| crystal | system | theory | Ga-F distance (bond that the reaction breaks) [Å] | Ga-F Mayer bond order (bond that the reaction breaks) | H-O distance (bond that the reaction breaks) [Å] | H-O Mayer bond order (bond that the reaction breaks) | Ga-O distance (bond that the reaction forms) [Å] | Ga-O Mayer bond order (bond that the reaction forms) |
|---|---|---|---|---|---|---|---|---|
| pre-reactive complex for the protonolysis reaction Ga(OH)2F + H2O → Ga(OH)3 + HF in the gas phase | spin-zero state | ωB97X-D3(BJ) | 1.78 | 0.92 | 0.97 | 0.95 | 2.09 | 0.42 |